First-principles data

Task: estimate the HSE06 result for Si substituting for In in InGaAl2O6 (space group R3m) (1 in 4) (remark: doubtful).
Answer: ΔE_sub -0.86 eV

Task: estimate the PBEsol result for the (100) surface of Ca4Pd2N (space group I4/mmm) (4.7 Å film).
Answer: near-Fermi-level density of states (DOS, window half-width ≈ 0.2 eV) 0.453 states/eV per atom

Q: What does r2SCAN give for Nb2CoSi2 (space group C2/m)?
A: The cell volume per atom is 14.1 Å³/atom.

Q: What does r2SCAN+rVV10 give for the (100) surface of YAuO (space group P4/nmm) (5.7 Å film)?
A: The surface energy per unit area is 1.32 J m⁻².

Q: What does r2SCAN+D3(BJ) give for a two-dimensional (2D) nanosheet of SiBiTe3 (space group R-3) (2 layers)?
A: The CBM depth below vacuum is 3.85 eV.

Q: What does r2SCAN give for Ca substituting for Zn in spinel ZnGa2O4 (space group Fd-3m) (1 in 8)?
A: The unit cell dimension a is 8.374 Å, the mean dopant–neighbour distance over the 4 closest atoms is 2.140 Å and the change in average atomic volume is 1.665 %.

Task: estimate the r2SCAN result for a neutral Ru-on-Al antisite defect (site 4 of 6) in Ru3IrCu2Al6 (space group P4mm) (48-atom cell, from the pure elements).
Answer: defect formation enthalpy ΔHf 2.25 eV

Q: What does SOGGA give for a (100)-oriented WTiO4 surface (space group P21212) (4.6 Å film) (remark: doubtful: it includes the strain energy of another functional's geometry)?
A: The surface energy per unit area is 1.35 J m⁻².

Q: What does optB88-vdW give for a neutral vacant Ga site (site 3 of 3) in Sc4PdGa3 (space group Pmm2) (32-atom cell)?
A: The near-Fermi-level density of states (DOS, window half-width ≈ 0.4 eV) is 0.866 states/eV per atom.

Task: estimate the HSE06 result for Li2CaI4 (space group C2/m).
Answer: unit cell dimension a 14.97 Å, lattice parameter b 4.622 Å, c-axis lattice parameter 7.772 Å, D_calc 3.559 g/cm3, mean nearest-neighbour distance 2.802 Å and conventional unit-cell parameter β 103.1 °

Task: estimate the r2SCAN+rVV10 result for a (100)-oriented La3Ni2N3P2 surface (space group I4/mmm) (3.8 Å film).
Answer: surface energy per unit area 1.42 J m⁻²

Q: What does r2SCAN give for Y3RhPd2In2Sn (space group Amm2)?
A: The cell volume per atom is 21.5 Å³/atom.

Experimentally, undoped ZnO (wurtzite, P63mc) has a band gap of 3.2 eV.
Q: What does HISS give for Cd substituting for Zn (site 4 of 5) in ZnO (space group P3m1) (1 in 15)?
A: The calculated widest band gap in the vicinity of the Fermi level is 3.137 eV and the calculated electronic gap between occupied and empty levels is 3.137 eV.

Task: estimate the r2SCAN result for a neutral vacant Sn site (site 1 of 5) in Sn5Ge4Si (space group Cm) (30-atom cell, from the pure elements).
Answer: defect formation enthalpy ΔHf 2.13 eV

Q: What does rVV10 give for a two-dimensional (2D) nanosheet of ScAgP2Se6 (space group P-31c) (2 layers)?
A: The cleavage energy is 0.36 J m⁻².

Q: What does PBEsol give for TaW6 (space group I4/mmm)?
A: The bulk modulus B is 305 GPa.